## W3VCrN5 (R3m, #160)
r2SCAN results
remark: not the ground state
magnetic moment: 0.48 μB per atom

## Cr4ZrSe8 (P-3m1, #164)
PBEsol results
magnetic moment: 0.83 μB per atom

## MgMn2C (R3m, #160)
rev-vdW-DF2 results
magnetic moment: 1.00 μB per atom

## NaMoGa2F6 (Fm-3m, #225)
sX-LDA results
magnetic moment: 0.30 μB per atom

## RuNi2Pt2Pd (P4/mmm, #123), +2% (001) biaxial strain
PBEsol results
magnetic moment: 0.23 μB per atom

## BaSrYFeO6 (F-43m, #216)
WC results
magnetic moment: 0.30 μB per atom

## Fe3GeO4 (I-42m, #121)
r2SCAN results
remark: not the ground state
magnetic moment: 1.50 μB per atom

## FeIn2S4 (I-4)
PBEsol results
magnetic moment: 0.57 μB per atom

## CuCr4AlSe8 (F-43m, #216), under uniaxial strain of +2% in the [110] direction, other dimensions fixed
HSE06 results
magnetic moment: 0.86 μB per atom

## MnCo4Al5 (P4/mmm, #123)
PBEsol results
magnetic moment: 0.18 μB per atom

## Ir3Co (C2/m), spins parallel
PBEsol results
remark: doubtful
magnetic moment: 0.30 μB per atom

## FePd6Au (P4/mmm)
PBEsol results
magnetic moment: 0.59 μB per atom